(001)-oriented monoclinic Al3FeMnCrSi3 surface (C2/m), spin polarization neglected by DFT (r2SCAN) => surface energy 1.68 J/m2
(001)-oriented tetragonal HfSiAs surface (P4/nmm), slab: large by RPBE => adsorption energy of S by RPBE -0.14 eV
r-BN (R3m) by r2SCAN+D4 => density 2.32 g/cm³, energy above competing phases -1227 meV/atom; vs experiment: density 2.25 g/cm³ (rhombohedral)
La2O3 (P63mc) by r2SCAN+rVV10 => net moment 0.00 μB/atom
tetragonal MgBr2 (P42/nmc) by r2SCAN+rVV10 => density 3.30 g/cm³, cohesive energy 3.19 eV/atom; vs experiment: MgBr2 (P-3m1): density 3720 kg/m³, or 3.72 g/cm³ (298 K), cohesive energy 3.12 eV per atom (heats of formation)
hexagonal Al3InS4 (P63/mmc) by r2SCAN+rVV10 => shear modulus 19 GPa, Young's modulus 48 GPa
tetragonal BeSi2CN2 (I-4m2) by hybrid DFT (HSE06) => energy of formation -0.92 eV/atom
orthorhombic GaB2N3 (Cmc21) by a calculation of effective masses (r2SCAN on HSE06's structure, without spin-orbit coupling) => density-of-states mass of the electrons 3.02 mₑ, density-of-states mass of the holes 1.51 mₑ, mean hole mass 1.07 mₑ, electrons' least distance to the next band, among the states near their edge 0.30 eV, electron mass in the lightest direction 0.82 mₑ, electron mass in the heaviest direction 7.46 mₑ
triclinic MgGe28MoTe6Se24 (P1) by DFT (r2SCAN) (remark: the magnetic order is undecided) => largest atomic moment 2.16 μB, magnetisation 0.03 T, size of the spin polarisation at Fermi level 29 %, lead of parallel spins over the best other order 2 meV per magnetic atom
(0001)-oriented trigonal Sc4N3H3 surface (P-3m1) by DFT (r2SCAN) => ionization energy 5.62 eV
rhombohedral V3C2 (R-3c) by DFT (r2SCAN) => computed band gap 0.00 eV
tetragonal TiSr2GeO6 (P4/mmm) by DFT (r2SCAN) => shear modulus 129 GPa, Young's modulus 315 GPa